Calculated properties

| crystal | case | functional | remark | oxygen K-edge absorption threshold shift ΔE relative to the same atom in the absence of the defect [eV] | O K-edge XAS centroid shift vs. the same atom in the defect-free structure [eV] |
|---|---|---|---|---|---|
| amorphous InGaZnO4 (a-InGaZnO4) | O atom (of a hydroxyl; neighbours Ga at 1.90 Å (which has 4 O), In at 2.29 Å (5 O); H at 0.985 Å; 0.98 Å from the defect) at interstitial H (charge +1; as a hydroxyl; nearest metals Ga at 2.4 Å, Zn at 2.5 Å, In at 2.7 Å, Ga at 2.8 Å and In at 3.1 Å) | LAK with a full core hole on r2SCAN geometries | such values missed their lab check; a learned potential made the glass | 2.00 | 0.92 |